Task: estimate the GGA-PBEsol result for a sulfur atom occupying a tellurium lattice site (site 1 of 2) in ordered CdSe0.6Te0.4 in Cm, No. 8 (1 in 6).
Answer: calculated energy gap between occupied and unoccupied states 0.085 eV